When an O atom (in C2H7O3Si; bonded to H and O; accepting an H bond from O, donating an H bond to O) of the adsorbed product of the step O-SiHMe2* + O3 → O-SiMe2(OOOH)* (earlier: SiH2Me2 binds at O-H and loses H as H2) on low-cristobalite SiO2 (101) facet terminated by single silanols at 4.9/nm² (coverage 0.61 per nm²) is calculated with r2SCAN ΔSCF on r2SCAN+rVV10 geometries (remark: not checked against measurements; the product may have lower forms), the initial-state part of the O 1s shift (relative to O bonded to O in gaseous O3) is -1.10 eV.
We ran RPBE on rescaled r2SCAN geometries on Br migration by the interstitial mechanism in Al3Sc (Pm-3m) (at rest Br takes a site of Al and pushes that atom out) (remark: not checked against measurements; the small cell strains the saddle, raising its energy) and found that its migration barrier for diffusion in three dimensions (without zero-point energy) is 1.37 eV and its migration barrier for diffusion in three dimensions (with zero-point energy from r2SCAN) is 1.38 eV.